DFT results

Within r2SCAN+rVV10, lithium(110) (Im-3m) deposited on Nb5Ge3(110) (I4/mcm), fit 4 is found to have a work of separation per unit area of 2.21 J/m2, a minimum interfacial distance of 2.43 Å and a contact potential across the interface of -1.41 eV. Pm-3n Nb3Te(100) on C2221 Y3TaO7(010) was studied in r2SCAN+rVV10 (remark: this method failed a lab check: work of separation), where its work of separation per unit area equals 1.45 J/m2. Within r2SCAN+rVV10, vanadium(111) (Im-3m) deposited on rubidium hexachloroplatinate (111) (Fm-3m) (remark: this method failed a lab check: work of separation) is found to have a work of separation per unit area of 1.71 J/m2. trititanium aluminide (0001) (P6_3/mmc) deposited on silicon(111) (Fd-3m) was studied in r2SCAN+rVV10 (remark: this method failed a lab check: work of separation), where its work of separation per unit area equals 3.55 J/m2.